DFT results

freestanding HfO2 membrane with (100) faces and 6 cation layers, derived from the antipolar orthorhombic Pbca polymorph, 10.0 × 5.2 × 5.0 Å cell setting, -3% equibiaxial strain, adsorbate-free; HSE06 on r²SCAN+rVV10 geometries (remark: not checked against measurements; it may have no barrier to the lower form; only metastable); surface energy per unit area (mean of both faces, relative to the equally strained crystal) 1.94 J/m^2; energy with respect to strain-free monoclinic bulk (P21/c) 646.3 meV per cation; absolute vacuum-level difference between the two surfaces 0.00 eV
polar o-phase (Pca21) Hf0.5Zr0.5O2 (110) film with 8 layers of metal ions and vacuum on both sides, polar along c, Hf and Zr ordered in alternate layers, after adsorption of 4 H2O on each face of the 37 Å² cell; r²SCAN+rVV10 (remark: this method missed its lab check); surface energy per unit area (mean of both faces, relative to the crystal and free H2O at 0 K) -0.68 J/m^2; energy of adsorption on the initially bare film, per H2O (negative when energetically favoured) -1.520 eV
vacuum-separated ZrO2 (010) slab containing 2 cation layers and constructed from the monoclinic structure (space group P21/c), bare surfaces; one-shot HSE06 on r²SCAN+rVV10 orbitals and geometries (remark: not checked against measurements; it may have no barrier to the lower form; only metastable); surface energy per unit area (mean of both faces) 1.98 J/m^2; relative energy with the bulk monoclinic (P21/c) phase set to zero 1653.7 meV per cation
a free-standing (001) film of 10 cation layers cut from anatase (I41/amd) TiO2, bare; PBEsol on r²SCAN+rVV10 geometries (remark: not checked against measurements); surface energy per unit area (mean of both faces) 1.10 J/m^2; absolute vacuum-level difference between the two surfaces 0.01 eV
free-standing Al2O3(-201) (θ parent phase, C2/m, thickness of 10 cation layers), Miller indices referred to a 11.8 × 2.9 × 5.6 Å cell, clean surface; r²SCAN+rVV10 (remark: not checked against measurements); surface energy per unit area (mean of both faces) 1.64 J/m^2; energy relative to the bulk α (corundum, R-3c) phase 286.6 meV per cation; energy of the crystal that it was cut from relative to the bulk α (corundum, R-3c) phase 76.9 meV per cation; absolute vacuum-level difference between the two surfaces 0.00 eV